PET-OMat, on slabs that it relaxed and DFT didn't gives Zn$_4$Ga (space group #164) a mean surface energy of the equilibrium shape, from slabs that a learned potential alone relaxed of 0.44 J/m², a share of the equilibrium shape on its main form of face, from slabs that a learned potential alone relaxed of 44 %, a flatness of the equilibrium shape, from slabs that a learned potential alone relaxed of 1.32, an elongation of the equilibrium shape, from slabs that a learned potential alone relaxed of 1 and a sphericity of the equilibrium shape, from slabs that a learned potential alone relaxed of 0.90.
PET-OMat, on slabs that it relaxed and DFT didn't gives Ni$_3$Cu$_2$Be$_4$Zn$_2$ (space group #139) a mean surface energy of the equilibrium shape, from slabs that a learned potential alone relaxed of 1.43 J/m², a share of the equilibrium shape on its main form of face, from slabs that a learned potential alone relaxed of 42 %, a flatness of the equilibrium shape, from slabs that a learned potential alone relaxed of 1.64, an elongation of the equilibrium shape, from slabs that a learned potential alone relaxed of 1 and a sphericity of the equilibrium shape, from slabs that a learned potential alone relaxed of 0.88.
PET-OMat, on slabs that it relaxed and DFT didn't predicts that thenardite-type Cd$_2$SiO$_4$ (face: (0 1 0)) has a mean surface energy of the equilibrium shape, from slabs that a learned potential alone relaxed of 0.63 J/m², a share of the equilibrium shape on its main form of face, from slabs that a learned potential alone relaxed of 73 %, a flatness of the equilibrium shape, from slabs that a learned potential alone relaxed of 1.25, an elongation of the equilibrium shape, from slabs that a learned potential alone relaxed of 1.11, a sphericity of the equilibrium shape, from slabs that a learned potential alone relaxed of 0.89 and a share of the equilibrium shape on {010}, from slabs that a learned potential alone relaxed of 13 %.
PET-OMat, on slabs that it relaxed and DFT didn't predicts that CaUO4 (space group R-3m) has a mean surface energy of the equilibrium shape, from slabs that a learned potential alone relaxed of 0.56 J/m², a share of the equilibrium shape on its main form of face, from slabs that a learned potential alone relaxed of 99 %, a flatness of the equilibrium shape, from slabs that a learned potential alone relaxed of 1, an elongation of the equilibrium shape, from slabs that a learned potential alone relaxed of 1.81 and a sphericity of the equilibrium shape, from slabs that a learned potential alone relaxed of 0.77.
PET-OMat, on slabs that it relaxed and DFT didn't predicts that Y$_2$GaH$_2$ (space group #164) has a mean surface energy of the equilibrium shape, from slabs that a learned potential alone relaxed of 0.80 J/m², a share of the equilibrium shape on its main form of face, from slabs that a learned potential alone relaxed of 71 %, a flatness of the equilibrium shape, from slabs that a learned potential alone relaxed of 1, an elongation of the equilibrium shape, from slabs that a learned potential alone relaxed of 1.14 and a sphericity of the equilibrium shape, from slabs that a learned potential alone relaxed of 0.88.
PET-OMat, on slabs that it relaxed and DFT didn't gives KTaN$_2$ (space group #129) a mean surface energy of the equilibrium shape, from slabs that a learned potential alone relaxed of 0.40 J/m², a share of the equilibrium shape on its main form of face, from slabs that a learned potential alone relaxed of 71 %, a flatness of the equilibrium shape, from slabs that a learned potential alone relaxed of 4.7, an elongation of the equilibrium shape, from slabs that a learned potential alone relaxed of 1 and a sphericity of the equilibrium shape, from slabs that a learned potential alone relaxed of 0.62.
PET-OMat, on slabs that it relaxed and DFT didn't predicts that CsGdO$_2$ (space group #194) has a mean surface energy of the equilibrium shape, from slabs that a learned potential alone relaxed of 0.31 J/m², a share of the equilibrium shape on its main form of face, from slabs that a learned potential alone relaxed of 47 %, a flatness of the equilibrium shape, from slabs that a learned potential alone relaxed of 2.09, an elongation of the equilibrium shape, from slabs that a learned potential alone relaxed of 1 and a sphericity of the equilibrium shape, from slabs that a learned potential alone relaxed of 0.84.